Calculated properties

| compound | symmetry | functional | result |
|---|---|---|---|
| trigonal TiVI6 | P-31m, trigonal | r2SCAN+U+rVV10 | average volume of titanium atoms by Bader partitioning 10.4 Å^3; average volume of vanadium atoms by Bader partitioning 12.4 Å^3; average volume of iodine atoms by Bader partitioning 44.2 Å^3 |
| tetragonal ThCu2Ge2 | I4/mmm, tetragonal | r²SCAN | total DOS at the Fermi energy calculated with SOC 0.30 per eV per atom |